Compound, Space group, Theory, Volume [Å³ per atom]
LiHg2GaTe4, "I-42m, #121", GGA-PBEsol, 31.8
In4SnS3, "I4/mmm, #139", r2SCAN meta-GGA, 23.6
NbCuZn2, "P4/mmm, #123", DFT-LDA, 13.4
HfFeIrGa, "F-43m, #216", MACE-MPA-0 (machine-learned potential), 14.9